Crystal	System	Functional	Largest ∠Cl–V–Si [°]
gaseous V(SiH3)Cl3	name: trichloro(silyl)vanadium	ωB97X-D3(BJ)	95